{"compound": "orthorhombic ordered K0.2Na0.8Cl", "space_group": "Immm, orthorhombic", "system": "neutral H interstitial defect, calculated in a cell of 30 atoms", "method": "PBE0", "computed widest band gap in the vicinity of the Fermi level [eV]": 4.459, "computed E_LUMO − E_HOMO [eV]": 4.459, "net spin magnetic moment per cell [Bohr magnetons]": 1, "maximum site-projected spin moment [Bohr magnetons]": 0.347}
{"compound": "tetragonal ordered K0.5Na0.5LiSe", "space_group": "P4mm, tetragonal", "system": "+1% biaxial strain in the (001) plane", "method": "hybrid DFT (HSE06)", "computed widest band gap in the vicinity of the Fermi level [eV]": 3.074, "computed E_LUMO − E_HOMO [eV]": 3.074}
{"compound": "orthorhombic Y2PF3", "space_group": "Cmmm, orthorhombic", "system": "neutral F-site vacancy (site 1 of 2), calculated in a cell of 24 atoms", "method": "HSE03", "computed widest band gap in the vicinity of the Fermi level [eV]": 1.490, "computed E_LUMO − E_HOMO [eV]": 0.000}
{"compound": "rhombohedral ordered LiTa0.5Nb0.5O3", "space_group": "R3, rhombohedral", "system": "neutral Ta-on-Nb antisite defect, calculated in a cell of 40 atoms", "method": "HSE06@PBE", "computed widest band gap in the vicinity of the Fermi level [eV]": 5.495, "computed E_LUMO − E_HOMO [eV]": 5.495}
{"compound": "orthorhombic Ta2O5", "space_group": "Cmmm, orthorhombic", "method": "HSE06@PBE", "computed widest band gap in the vicinity of the Fermi level [eV]": 3.977, "computed E_LUMO − E_HOMO [eV]": 3.977, "observed": "Ta2O5 (phase not stated): band gap 4.0 eV (approximate)"}
{"compound": "monoclinic Mg2ZnO3", "space_group": "C2/m, monoclinic", "system": "neutral O-site vacancy (next to 6 Mg), -1% equibiaxial strain in (11-20) ∥ cubic {110}, supercell size: 24 atoms", "method": "DFT (PBEsol)", "computed widest band gap in the vicinity of the Fermi level [eV]": 1.159, "computed E_LUMO − E_HOMO [eV]": 1.159}
{"compound": "tetragonal Ba2AlTaO6", "space_group": "P4/mmm, tetragonal", "system": "neutral O-site vacancy (next to 1 Al and 1 Ta), calculated in a cell of 40 atoms", "method": "DFT-LDA", "remark": "doubtful: the moment doesn't fit the electron count, so bands are partly filled on this k-mesh", "computed widest band gap in the vicinity of the Fermi level [eV]": 1.167, "computed E_LUMO − E_HOMO [eV]": 0.000}
{"compound": "tetragonal Li2CaSiO4", "space_group": "I-42m, tetragonal", "method": "hybrid DFT (HSE06)", "computed widest band gap in the vicinity of the Fermi level [eV]": 7.228, "computed E_LUMO − E_HOMO [eV]": 7.228}
{"compound": "cubic KNaSe", "space_group": "F-43m, cubic", "system": "Sr-on-K substitution, 25% Sr substitution", "method": "hybrid DFT (HSE06)", "computed widest band gap in the vicinity of the Fermi level [eV]": 2.274, "computed E_LUMO − E_HOMO [eV]": 0.000}
{"compound": "cubic Cs2PdF6", "space_group": "Fm-3m, cubic", "method": "DFT (r2SCAN)", "computed widest band gap in the vicinity of the Fermi level [eV]": 2.690, "computed E_LUMO − E_HOMO [eV]": 2.690}
{"compound": "trigonal Se", "space_group": "P3_121, trigonal", "system": "neutral Se interstitial, calculated in a cell of 27 atoms", "method": "PBE0@PBE", "computed widest band gap in the vicinity of the Fermi level [eV]": 1.567, "computed E_LUMO − E_HOMO [eV]": 1.567, "observed": "undoped Se (P3121): band gap 1.79 eV"}
{"compound": "LaYTa2O8", "space_group": "P2", "method": "PBE0@PBE", "computed widest band gap in the vicinity of the Fermi level [eV]": 6.574, "computed E_LUMO − E_HOMO [eV]": 6.574}
{"compound": "trigonal ordered Cd0.5Zn0.5S", "space_group": "P3m1, trigonal", "method": "HSE06@PBE", "computed widest band gap in the vicinity of the Fermi level [eV]": 2.446, "computed E_LUMO − E_HOMO [eV]": 2.446}
{"compound": "MgHgS2", "space_group": "R3m", "system": "Li substituting for Mg, 1 in 7", "method": "PBE+D3(BJ)", "computed widest band gap in the vicinity of the Fermi level [eV]": 0.982, "computed E_LUMO − E_HOMO [eV]": 0.000}
{"compound": "HfTiZr2O8", "space_group": "I-42m", "system": "neutral Zr vacancy, 24-atom cell", "method": "DFT (PBE)", "remark": "doubtful: it relaxed to a cell whose proportions differ from the given one's by over 8%", "computed widest band gap in the vicinity of the Fermi level [eV]": 2.871, "computed E_LUMO − E_HOMO [eV]": 0.000}
{"compound": "monoclinic ordered GeS0.25Se0.5Te0.25", "space_group": "Pm, monoclinic", "system": "I-on-Te substitution, site fraction 1/4", "method": "DFT-LDA", "computed widest band gap in the vicinity of the Fermi level [eV]": 0.337, "computed E_LUMO − E_HOMO [eV]": 0.000}